First-principles data

- Cl2I2W in Cmmm: r2SCAN+U+rVV10 dNN(W–Cl) 2.33 angstrom, dNN(W–I) 2.81 angstrom
- Sr2Ag3ZnGa4 in P-4m2: r2SCAN (remark: metallic, and in good metals electrons carry most of the heat) B/G 2.53, compressional wave velocity 3.80 km s⁻¹, vt 1.93 km s⁻¹, average acoustic velocity 2.17 km s⁻¹, Debye temperature (ΘD) 232 K, theoretical minimum κL 0.55 W/m-K
- Cr4Cu2MgS8 in R-3m: r2SCAN local magnetic moment on Cu -0.04 μ_B
- Hf2C in P-3m1: r2SCAN Hf 5d orbital occupancy per atom 2.9, band center ε_5d − EF of occupied Hf states -2.30 eV, C 2p orbital occupancy per atom 3.3, band center ε_2p − EF of occupied C states -3.44 eV
- CaCd3F12Rb4 in Im-3m: r2SCAN shifted to the HSE06 gap refractive index extrapolated to infinite wavelength 1.48, electronic dielectric constant 2.20, 589 nm refractive index 1.49, Abbe number 81, photon energy at which the direct absorption coefficient reaches 1 μm⁻¹ 7.38 eV, calculated absorption threshold measured from the band-gap energy 1.62 eV
- TaZn8 in I4/mmm: r2SCAN average atomic basin volume of tantalum from Bader analysis 16.8 Å3, average atomic basin volume of zinc from Bader analysis 14.1 Å3
- CuGeP2 in I-42d: r2SCAN imaginary dielectric function ε2 (interband only) at 3 eV 7.6, imaginary dielectric function ε2 (interband only) at 5 eV 10
- InIr2Mg8 in C2/m: r2SCAN average atomic basin volume of magnesium from Bader analysis 8.5 Å3, average atomic basin volume of iridium from Bader analysis 54.7 Å3, average atomic basin volume of indium from Bader analysis 53.5 Å3
- MnSe3Ti in C2/m: r2SCAN largest sphere-integrated spin magnetisation 4.28 μ_B
- Br6Na3Sc in P-31c: HSE06 calculated band gap 4.81 eV
- Au2InY3 in P4/mmm: r2SCAN electronic density of states at the Fermi level N(EF) 0.60 per eV per atom
- Ag2CuGeTe4 in I-4: r2SCAN+rVV10 unscreened plasma energy of the conduction electrons 2.80 eV, lowest plasmon energy 14.34 eV, αs (opaque sample) 68 %, luminous transmittance T_lum for a 10 nm thin film 63 %, width of the hyperbolic region 0.00 eV, avg. Im ε_inter for λ from 800 to 2500 nm 8.5
- CuFe2Pd5 in I4/mmm: r2SCAN E_f -0.14 eV/atom
- In5RhTb in P4/mmm: r2SCAN ωp 4.87 eV, square root of the mean-square Fermi velocity 8.36 ×10⁵ m/s, ρ·λ 18.5 ×10⁻¹⁶ Ω m², smallest intraband plasma frequency 3.86 eV, maximum plasma frequency 5.30 eV, ρλ product along the best axis 15.8 ×10⁻¹⁶ Ω m²
- Cl4Fr5H in Immm: r2SCAN with spin–orbit coupling valence-band spin splitting Δv 0.00 meV, valence-band spin-splitting coefficient α 0.00 eV Å, spin-splitting energy ΔE (CB) 0.00 meV, spin-splitting coefficient αCB 0.00 eV Å
- AgGe2PdSr in I-4m2: r2SCAN electronic density of states at the Fermi level N(EF) 0.43 per eV per atom